formula  symmetry  system  method  remark  result
Al₃Ti (titanium trialuminide)  I4/mmm, No. 139  freestanding (101) thin film (t = 0.79 nm), D022 structure, 9 atomic layers, both faces Al-terminated and cut 0.87 Å above the next Al layer, 300 K, current along [1-1-1]  PBEsol on rescaled r²SCAN geometries  not checked against measurements  ballistic-limit G/W 3.97 G₀/nm; ballistic conductance per unit area 0.392 ×10¹⁵ S/m²; Sharvin conductance per unit area relative to the bulk value 0.762; conductivity relative to bulk at the same constant relaxation time 0.550
wurtzite zinc(II) oxide  P6₃mc, No. 186  vanadium dopant on a Zn site  G0W0 from r²SCAN + r²SCAN relaxation energies  less sure for a partly filled d or f shell; an unsure finite-size correction; the host's gap may be too narrow; not converged with the cell's size; not checked against measurements  transition level ε(3+/2+) measured from the VBM 1.14 eV
clean Co(0001) vs. amorphous SiO₂ with 4.1 OH/nm²  -  initial uptake of tricarbonyl(trimethylenemethane)ruthenium after the inhibitor aniline (100 Pa; a full layer wherever it stays), precursor at 10 Pa  transition-state theory on optB88-vdW//r²SCAN+rVV10 (no better than guessing on published processes)  r2SCAN+rVV10 missed its lab check on sticking probabilities; first steps on ideal surfaces, not a film's selectivity; one patch of a glass that a learned potential made; the reference surface relaxed to a lower form; the slab has a lower form; this approach missed its lab check on selectivity; uptake on Co(0001) is rough  log10 uptake rate on Co(0001) minus log10 uptake rate on SiO₂ at 150 °C -3.5
gas-phase reaction BH2(OEt) → BH2(OH) + C2H4  -  -  PBE0-D3(BJ)  -  absolute wavenumber of the transition state's imaginary normal mode 1537 cm^-1; transition-state C-H bond length (bond being broken) 1.311 Å; transition-state O-C bond length (bond being broken) 2.055 Å; O-H distance of the forming bond at the TS 1.351 Å
(Li, Sc)-codoped ZnO in the rocksalt structure (25% and 25% of cation sites, respectively)  -  stress-free, one quasi-random Zn24Li12Sc12O48 cell  DFT (PBEsol)  the same calculation in r2SCAN+rVV10 missed its lab check  total energy relative to the wurtzite structure -82.5 meV per formula unit
reaction of SiH₂Cl₂ with (CH₃)₂NNH₂ to form SiHCl₂NHN(CH₃)₂ and H₂ in the gas phase  -  -  ωB97X-D3(BJ)  -  Si–H interatomic distance for the bond that reacts in the first reactant 1.47 Å; first-reactant Mayer bond order for the Si–H bond that undergoes reaction 0.94; Hirshfeld atomic charge on silicon in reactant 1 0.35 e; second reactant's reacting H–N bond length 1.01 Å; Mayer bond index for the H-N bond that reacts in the second reactant 0.99
bare, unpassivated NiSi(010) (space group No. 62, Pnma setting, b shortest)  -  surface Ni atom (bonded to 4 Si, and to C of the adsorbate; level with the adsorbate-free surface's top heavy atom) beside reacted CF2 (split into CF (on Ni and Si) and F (on Si)), coverage 0.89 per nm²  PBEsol ΔSCF on r²SCAN+rVV10 geometries  its lab check passed, but had no case like this; the thin slab distorts; the surface is metastable, as it has a lower form; its calibration, in a metal, may not carry over; other products may be lower  Ni 2p3/2 XPS peak position on a Fermi-referenced binding-energy scale calibrated with one measured line 852.98 eV
OH-terminated amorphous Al₂O₃ (7.2 OH nm⁻²)  -  thiophene adsorbed, 1.11 nm² cell, gas at 10 Pa  transition-state theory on optB88-vdW//r²SCAN+rVV10  not checked against measurements; includes a surface proton's move; one patch of a glass that a learned potential made; the slab has a lower form  log10 θeq of the intact molecule at 250 °C, neglecting reactions -5.0
gaseous Rh(C2H4)2  -  name: bis(ethylene)rhodium  CCSD(T)//ωB97X-D3(BJ)  not checked against measurements  first vertical ionization energy 7.11 eV; VEA 1.24 eV; electron affinity E(optimized neutral) − E(optimized anion) 1.28 eV; vertical detachment energy (VDE) of the anion 1.42 eV
dimethylaluminium chloride adsorbed on adsorbate-free W(110)  -  coverage 0.88 per nm², intact  rev-vdW-DF2  the same calculation in r2SCAN+rVV10 missed its lab check; at best metastable, as a reacted form is lower in r2SCAN+rVV10  ΔE_ads relative to ½ [Al(CH3)2Cl]2(g) -1.43 eV
Σ5 (310)[001] symmetric tilt grain boundary of Cu3Au-type Al₃Sc with substitutional P on Sc sites  -  0.95 solute atoms per nm²  r²SCAN + Landauer transport  this method missed its lab check on pure metals' clean boundaries; may not be converged  impurity-induced excess boundary resistance (resistance × area) 0.27 fΩ m²; resistance–area product (RA) 2.06 fΩ m²; mean electron reflection probability 54.4 %; Landauer–Büttiker conductance per unit area 0.2641 ×10¹⁵ S/m²
wurtzite GaN with Sc on 41.7% of the cation sites  -  (0001) film at -1% biaxial strain, one quasi-random Ga28Sc20N48 cell, single domain  DFT (PBEsol)  not checked against measurements  C11 269 GPa; C12 142 GPa; C13 127 GPa; C33 218 GPa; C44 66 GPa
the reaction OH* → H* + O* on Mo/N-terminated β-Mo2N(001)  -  -  harmonic transition-state theory on RPBE//rev-vdW-DF2  -  log10 of the forward rate coefficient in s⁻¹ at 200 °C 5.9; log10 of the forward rate coefficient in s⁻¹ at 300 °C 7.2; log10 of the forward rate coefficient in s⁻¹ at 400 °C 8.1; 300 °C reverse rate constant per site at unit coverages, log10(k/s⁻¹) 3.8
amorphous In-Zn-O with In:Zn = 1:3  -  Zn atom (neighbours O at 1.95, 1.97 and 2.07 Å; H at 1.71 Å; nearest metal Zn at 2.94 Å; 1.71 Å from the defect) at an O vacancy holding two H (charge 0; as two H on metals; the missing O was bonded to 3 In and 1 Zn; nearest metals In at 2.1 Å, Zn at 2.1 Å, In at 2.2 Å, In at 2.6 Å and Zn at 2.9 Å)  r²SCAN ΔSCF  not checked against measurements; a learned potential made the glass  ΔBE(Zn 2p) relative to the Zn mean in the defect-free film 0.12 eV
gas-phase dissociation CF2=CFCH=CH2 → CH2CCFCF2 + H  -  parent molecule: 1,1,2-trifluoro-1,3-butadiene  ωB97M-V//ωB97X-D3(BJ)  not checked against measurements  bond strength (BDE, 0 K) 4.45 eV
amorphous In-Ga-Zn-O (In:Ga:Zn = 5:1:3)  -  O atom (bonded to 2 In, 1 Ga and 1 Zn; 3.52 Å from the defect) at interstitial H (charge +1; as a hydroxyl; nearest metals Zn at 2.4 Å, In at 2.7 Å, Ga at 2.8 Å, In at 2.8 Å and Zn at 3.0 Å)  HSE06 on r²SCAN geometries  such values missed their lab check; a learned potential made the glass  ¹⁷O quadrupolar coupling constant C_Q 3.78 MHz
Ir(111) whose terrace holds 8.8 O atoms per nm²  -  etch step *IrO + *O → IrO2(g) (the Ir is an adatom, and takes O from the terrace), 1.02 nm² cell  RPBE//r²SCAN+rVV10  not checked against measurements; a higher saddle may lie on the way; a structure isn't fully relaxed  reverse barrier from the adsorbed products 1.33 eV
reaction of an adsorbed hydrogen atom with TiCl₂* to produce surface-bound TiCl and HCl species on the Si-terminated C49-TiSi₂(021) facet (unit cell with a < c < b)  -  -  r²SCAN+rVV10//rev-vdW-DF2  this method puts whole depositions too far uphill  ΔE of reaction with adsorbates at infinite separation 1.47 eV
Al_Hf–V_O pair at the 180° (110) DW in polar o-phase Hf₀.₅Zr₀.₅O₂ (Pca2_1)  -  with the tetragonal pattern reversed and the polar layers in register, cations ordered in planes that alternate along c, charge +1, defect at (0, 0, 0) and (0.25, -0.25, 0.25) of the non-polar parent's cell, 3-fold O site, one defect per 74 Å² of wall, wall moving with oxygen crossing the cation plane  HSE06 on r²SCAN+rVV10 geometries  not checked against measurements; depends on the cell's width  pristine-wall migration barrier for the same area of wall 0.283 eV
untwisted bilayer MoSe₂ with stacking sequence AbA-AbA  -  at +2% biaxial strain, sites lettered from the bottom, anions in capitals  optB86b-vdW  not checked against measurements; sensitive to the choice of valence shells  stacking energy relative to AbA BcB 81.42 meV per unit cell; d_int (distance between the layers' facing atomic planes) 3.783 Å
the gas-phase dissociative electron attachment e⁻ + SiH2(NEt2)2 → SiH2(NEt2) + NEt2⁻  -  -  ωB97M-V//ωB97X-D3(BJ)  not checked against measurements  0 K thermochemical limit for the reaction 3.33 eV
CdS (cadmium(II) sulfide)  P6₃mc, No. 186  IDB* configuration of the (101̄0) inversion domain boundary  r2SCAN meta-GGA  not checked against measurements  fault energy per unit area 104 mJ/m²
MoOI4 adsorbed on Si-terminated Mo3Si(110)  -  -  RPBE//rev-vdW-DF2  the same calculation in rev-vdW-DF2 missed its lab check on binding energies  adsorption free energy in the harmonic approximation at 200 °C and 10 Pa -0.69 eV; adsorption free energy in the harmonic approximation at 300 °C and 10 Pa -0.39 eV; adsorption free energy in the harmonic approximation at 400 °C and 10 Pa -0.09 eV
a-InGaZnO₄ obtained at a quenching rate of 270 K ps⁻¹  -  O atom (bonded to 1 In, 2 Ga and 1 Zn; 3.85 Å from the defect) at an O vacancy holding one H (charge +1; as H on metal; the missing O was bonded to 2 In, 1 Ga and 1 Zn; nearest metals In at 2.0 Å, Zn at 2.2 Å, In at 2.8 Å, Ga at 3.3 Å and Ga at 3.5 Å)  HSE06 on r²SCAN geometries  such values missed their lab check; a learned potential made the glass; includes a lasting rearrangement of the glass  ¹⁷O quadrupolar coupling constant C_Q 3.11 MHz